Q: What does HSE06 give for GeF2 [Pnma]?
A: The high-frequency dielectric constant is 2.90, the RI is 1.70, the birefringence is 0.089, the sub-bandgap reflectance is 0.068 and the electronic polarizability α_e is 4.29 Å³ per formula unit.